Calculated properties

Within LC-ωPBE-D3(BJ)/SMD//B3LYP-D4, the aqueous-phase oxidation of Ge(SiH$_3$)(OH)$_2$-SiH$_3$ (a cluster representing SiGe) at the Ge-Si bond by the HO$_2$⁻ ion (1 further explicit water, etchant at 1 mol/L, a second alternative to the lowest path found, multistep oxidation) (remark: this method missed its lab check; rough, as a constrained structure stands in for a saddle; with so few waters the barrier may be far off; ωB97M-V's barriers for Ge and SiGe are far above those from measured etch rates) is found to have a ΔG‡ at 25 °C (maximum rise in G from the reactants or any prior minimum) of 49.9 kJ mol⁻¹.
Within PBE0-D3(BJ)/SMD//B3LYP-D4, hydrolysis of the Si–N bond in the silicon nitride cluster model SiF$_3$-NHSiH$_3$ by water in aqueous solution (no further explicit waters, etchant at 1 mol/L, an alternative to the lowest path found, associative path) (remark: this method missed its lab check; ωB97M-V's Si-N barriers are far below those from measured etch rates) is found to have a ΔG‡ at 25 °C (maximum rise in G from the reactants or any prior minimum) of 98.2 kJ mol⁻¹.
the aqueous cleavage of the Si-Si bond of Si(SiH3)F2-SiH3 (a cluster model of silicon) by HF2⁻ (1 further explicit water, etchant at 1 mol/L, an alternative to the lowest path found, associative path) was studied in ωB97M-V/C-PCM//B3LYP-D4 (remark: this method missed its lab check; rough, as a constrained structure stands in for a saddle; with so few waters the barrier may be far off), where its ΔG‡ at 25 °C (maximum rise in G from the reactants or any prior minimum) equals 62.1 kJ mol⁻¹.
Within r2SCAN-D4/SMD//B3LYP-D4, the Si-Si oxidation step for Si in HCl/H$_2$O$_2$/H2O solution (cluster model: SiH(SiH$_3$)(OH)-SiH$_3$) (3 further explicit waters, etchant at 1 mol/L, its parts already together, multistep oxidation) (remark: this method missed its lab check) is found to have a ΔG‡ at 25 °C (maximum rise in G from the reactants or any prior minimum) of 74.3 kJ mol⁻¹ and a per-bond log10 TST rate (rate in s⁻¹) for 1 M preassociated etchant at T = 25 °C of -0.2.
Within PBE0-D3(BJ)/SMD//B3LYP-D4, the aqueous cleavage of the Si-O bond of SiF3-OAl(OH)3⁻ (a cluster model of a silicate of Al) by water (helped by H3PO4) (3 further explicit waters, etchant at 1 mol/L, an alternative to the lowest path found, associative path) (remark: this method missed its lab check; the metal has fewer neighbors than in many solids, so may react far more easily than its film; the metal may hold too few waters; forms with a further bridge, which can be much lower, were left out) is found to have a ΔG‡ at 25 °C (maximum rise in G from the reactants or any prior minimum) of 57.0 kJ mol⁻¹.
Within PBE0-D3(BJ)/SMD//B3LYP-D4, the aqueous hydrolysis of the Si-O bond of the silicon cluster model SiH(SiH$_3$)$_2$-OH (3 further explicit waters, in pure water, associative path) (remark: this method missed its lab check) is found to have a ΔG‡ at 25 °C (maximum rise in G from the reactants or any prior minimum) of 89.3 kJ mol⁻¹ and a decadic logarithm of the Eyring–Polanyi rate per bond in s⁻¹ at 25 °C in neat water of -2.9.
Within LC-ωPBE-D3(BJ)/SMD//B3LYP-D4, F⁻-induced Ge–Si bond scission in the SiGe model cluster GeH$_2$(SiH$_3$)-SiH$_3$ in water (6 further explicit waters, etchant at 1 mol/L, direct path with no adduct) (remark: this method missed its lab check; rough, as its top isn't a saddle; ωB97M-V's barriers for Ge and SiGe are far above those from measured etch rates) is found to have a ΔG‡ at 25 °C (maximum rise in G from the reactants or any prior minimum) of 177.8 kJ mol⁻¹ and a log10 of the Eyring rate constant per bond (s⁻¹) at 25 °C and 1 M etchant of -18.4.
Within LC-ωPBE-D3(BJ)/SMD//B3LYP-D4, the reaction of the OH⁻ anion with SiF$_3$–NHSi(CH$_3$)$_3$ (model compound for SiCN) that cleaves the Si–N linkage in water (3 further explicit waters, etchant at 1 mol/L, associative path) (remark: this method missed its lab check; another path, with a much lower barrier, may be taken instead; ωB97M-V's Si-N barriers are far below those from measured etch rates) is found to have a ΔG‡ at 25 °C (maximum rise in G from the reactants or any prior minimum) of 45.2 kJ mol⁻¹ and a log10 of the Eyring rate constant per bond (s⁻¹) at 25 °C and 1 M etchant of 4.9.
Within LC-ωPBE-D3(BJ)/SMD//B3LYP-D4, the aqueous cleavage of the Si-P bond of Si(OH)3-PH2 (a cluster model of phosphorus-doped silicon) by OH⁻ (3 further explicit waters, etchant at 1 mol/L, associative path) (remark: this method missed its lab check) is found to have a ΔG‡ at 25 °C (maximum rise in G from the reactants or any prior minimum) of 54.4 kJ mol⁻¹ and a log10 of the Eyring rate constant per bond (s⁻¹) at 25 °C and 1 M etchant of 3.3.
the aqueous cleavage of the Si-O bond of Si(NH2)2(OH)-OSiH3 (a cluster model of silicon oxynitride) by HO2⁻ (keeping its O-O bond) (3 further explicit waters, etchant at 1 mol/L, an alternative to the lowest path found, associative path) was studied in PBE0-D3(BJ)/SMD//B3LYP-D4 (remark: this method missed its lab check), where its ΔG‡ at 25 °C (maximum rise in G from the reactants or any prior minimum) equals 56.0 kJ mol⁻¹.
Within r2SCAN-D4/SMD//B3LYP-D4, the aqueous-phase oxidation of Zn(OH)(H$_2$O)$_2$-SH (a model cluster for ZnS) with H$_2$O$_2$ at the Zn-S bond (3 further explicit waters, etchant at 1 mol/L, an alternative to the lowest path found, multistep oxidation) (remark: this method missed its lab check; the metal has fewer neighbors than in many solids, so may react far more easily than its film; the metal may hold too few waters; ωB97M-V's barriers on metals are below measured ones) is found to have a ΔG‡ at 25 °C (maximum rise in G from the reactants or any prior minimum) of 67.1 kJ mol⁻¹.
the aqueous cleavage of the Si-O bond of SiF-O at a corner of the prism Si6O9, on the edge between its two triangles, whose other corners bear H (a cluster model of SiO2) by HF with H3O⁺ (3 further explicit waters, etchant at 1 mol/L, its parts already together, associative path) was studied in LC-ωPBE-D3(BJ)/SMD//B3LYP-D4 (remark: this method missed its lab check), where its ΔG‡ at 25 °C (maximum rise in G from the reactants or any prior minimum) equals 69.2 kJ mol⁻¹ and its per-bond log10 TST rate (rate in s⁻¹) for 1 M preassociated etchant at T = 25 °C equals 0.7.
Ge(GeH$_3$)$_3$-GeH$_3$ as a germanium cluster model, Ge-Ge bond oxidized by H$_2$O$_2$(aq) with HF(aq) (3 further explicit waters, etchant at 1 mol/L, its parts already together, one-step oxidation) was studied in ωB97M-V/C-PCM//B3LYP-D4 (remark: this method missed its lab check; B3LYP-D4 and ωB97M-V disagree, so the saddle may be misplaced; probably too high, as this functional overestimates saddles with a long O-O bond; ωB97M-V's barriers for Ge and SiGe are far above those from measured etch rates), where its ΔG‡ at 25 °C (maximum rise in G from the reactants or any prior minimum) equals 174.1 kJ mol⁻¹ and its per-bond log10 TST rate (rate in s⁻¹) for 1 M preassociated etchant at T = 25 °C equals -17.7.
Within ωB97M-V/C-PCM//B3LYP-D4, the oxidation of the Si-Si linkage in Si(SiH$_3$)F$_2$-SiH$_3$ (a molecular model of silicon) in aqueous media with H$_2$O$_2$ as the oxidant (2 further explicit waters, etchant at 1 mol/L, multistep oxidation) (remark: this method missed its lab check) is found to have a ΔG‡ at 25 °C (maximum rise in G from the reactants or any prior minimum) of 81.5 kJ mol⁻¹ and a log10 of the Eyring rate constant per bond (s⁻¹) at 25 °C and 1 M etchant of -1.5.
Within ωB97M-V/SMD//B3LYP-D4, the aqueous oxidation of the Si-H bond of Si(CH3)3-H (a cluster model of hydrogen-rich SiC or SiCO) by H2O2 (3 further explicit waters, etchant at 1 mol/L, one-step oxidation) (remark: this method missed its lab check; B3LYP-D4 and ωB97M-V disagree, so the saddle may be misplaced; probably too high, as this functional overestimates saddles with a long O-O bond) is found to have a ΔG‡ at 25 °C (maximum rise in G from the reactants or any prior minimum) of 165.0 kJ mol⁻¹, a log10 of the Eyring rate constant per bond (s⁻¹) at 25 °C and 1 M etchant of -16.1 and a log k$_2$ (Eyring, per bond, k$_2$ in M⁻¹ s⁻¹, 25 °C, infinite dilution) of -16.1.
Within ωB97M-V/SMD//B3LYP-D4, the aqueous cleavage of the Al-N bond of AlCl2(H2O)-NHAl(OH)2(H2O) (a cluster model of AlN) by H3PO4 (3 further explicit waters, etchant at 1 mol/L, a path on which the metal first binds the new group) (remark: this method missed its lab check; the metal has fewer neighbors than in many solids, so may react far more easily than its film; the metal may hold too few waters; ωB97M-V's barriers on metals are below measured ones; forms with a further bridge, which can be much lower, were left out) is found to have a ΔG‡ at 25 °C (maximum rise in G from the reactants or any prior minimum) of 59.0 kJ mol⁻¹ and a log10 of the Eyring rate constant per bond (s⁻¹) at 25 °C and 1 M etchant of 2.5.
the aqueous oxidation of the Si-Si bond of Si(OH)3-SiH2CH3 (a cluster model of carbon-doped silicon) by H2O2 (3 further explicit waters, etchant at 1 mol/L, an alternative to the lowest path found, multistep oxidation) was studied in ωB97M-V/SMD//B3LYP-D4 (remark: this method missed its lab check), where its ΔG‡ at 25 °C (maximum rise in G from the reactants or any prior minimum) equals 109.3 kJ mol⁻¹.
the splitting of the silicon model compound Si(OH)$_3$-SiH$_2$F at the Si-Si bond by the OH⁻ anion in water (3 further explicit waters, etchant at 1 mol/L, associative path) was studied in ωB97M-V/SMD//B3LYP-D4 (remark: this method missed its lab check), where its ΔG‡ at 25 °C (maximum rise in G from the reactants or any prior minimum) equals 45.0 kJ mol⁻¹, its log10 of the Eyring rate constant per bond (s⁻¹) at 25 °C and 1 M etchant equals 4.9 and its log k$_2$ (Eyring, per bond, k$_2$ in M⁻¹ s⁻¹, 25 °C, infinite dilution) equals 8.3.
aqueous Al–O bond breaking by the HF$_2$⁻ ion in a silicate of aluminum modeled as the cluster [Al(OH)$_3$-OSi(OH)$_3$]⁻ (3 further explicit waters, etchant at 1 mol/L, an alternative to the lowest path found, a path on which the metal first binds the new group) was studied in r2SCAN-D4/SMD//B3LYP-D4 (remark: this method missed its lab check; continuum solvation is poor at so high a charge; the metal has fewer neighbors than in many solids, so may react far more easily than its film; the metal may hold too few waters; ωB97M-V's barriers on metals are below measured ones; forms with a further bridge, which can be much lower, were left out), where its ΔG‡ at 25 °C (maximum rise in G from the reactants or any prior minimum) equals 42.6 kJ mol⁻¹.
Si–N bond cleavage in the silicon oxynitride cluster model Si(OSiH$_3$)$_2$(NH$_2$)-NHSiH$_3$ by H$_2$F$_3$⁻ in aqueous solution (3 further explicit waters, etchant at 1 mol/L, an alternative to the lowest path found, associative path) was studied in LC-ωPBE-D3(BJ)/SMD//B3LYP-D4 (remark: this method missed its lab check; ωB97M-V's Si-N barriers are far below those from measured etch rates), where its ΔG‡ at 25 °C (maximum rise in G from the reactants or any prior minimum) equals 48.9 kJ mol⁻¹.
Within ωB97M-V/SMD//B3LYP-D4, the Ga-O hydrolysis step in acidic wet etching of Ga$_2$O$_3$ (modeled by the GaCl$_2$(H$_2$O)-OGa(OH)$_2$(H$_2$O) cluster) with aqueous H$_3$O⁺ (3 further explicit waters, etchant at 1 mol/L, hydrolysis) (remark: this method missed its lab check; the metal has fewer neighbors than in many solids, so may react far more easily than its film; the metal may hold too few waters; ωB97M-V's barriers on metals are below measured ones; forms with a further bridge, which can be much lower, were left out) is found to have a ΔG‡ at 25 °C (maximum rise in G from the reactants or any prior minimum) of 27.3 kJ mol⁻¹ and a log10 of the Eyring rate constant per bond (s⁻¹) at 25 °C and 1 M etchant of 8.0.
the aqueous cleavage of the Si-Ge bond of Si(GeH3)(OH)2-GeH3 (a cluster model of SiGe) by HF2⁻ (2 further explicit waters, etchant at 1 mol/L, associative path) was studied in LC-ωPBE-D3(BJ)/SMD//B3LYP-D4 (remark: this method missed its lab check; ωB97M-V's barriers for Ge and SiGe are far above those from measured etch rates), where its ΔG‡ at 25 °C (maximum rise in G from the reactants or any prior minimum) equals 58.9 kJ mol⁻¹ and its log10 of the Eyring rate constant per bond (s⁻¹) at 25 °C and 1 M etchant equals 2.5.
the aqueous oxidation of the Si-Si bond of SiF3-SiH2CH3 (a cluster model of carbon-doped silicon) by HO2⁻ (3 further explicit waters, etchant at 1 mol/L, an alternative to the lowest path found, multistep oxidation) was studied in ωB97M-V/SMD//B3LYP-D4 (remark: this method missed its lab check; rough, as a constrained structure stands in for a saddle), where its ΔG‡ at 25 °C (maximum rise in G from the reactants or any prior minimum) equals 73.4 kJ mol⁻¹.
Within r2SCAN-D4/SMD//B3LYP-D4, the aqueous cleavage of the Si-As bond of SiH2(OH)-AsH2 (a cluster model of arsenic-doped silicon) by water (helped by NH3) (3 further explicit waters, etchant at 1 mol/L, associative path) (remark: this method missed its lab check) is found to have a ΔG‡ at 25 °C (maximum rise in G from the reactants or any prior minimum) of 43.8 kJ mol⁻¹ and a log10 of the Eyring rate constant per bond (s⁻¹) at 25 °C and 1 M etchant of 5.1.